DFT results

Formula; Case; Theory; Remark; Zn 2p3/2 core-level shift with respect to the substrate line [eV]
hydroxylated wurtzite ZnO(0001), with 5.6 bridging OH per nm²; "surface Zn atom (bonded to 4 O; 1.3 Å below the adsorbate-free surface's top heavy atom; one of 3 alike) beside intact adsorbed Hf(NMe2)4, coverage 0.92 per nm²"; r2SCAN ΔSCF on r2SCAN+rVV10 geometries; "its lab check passed, but had no case like this; the slab has an unscreened polarization field; the slab's own field lowers the top's lines by roughly 0.2 eV against the substrate's; a bond of the surface opens; less sure, as electrons probably drifted into a level that the hole pulls down"; 0.48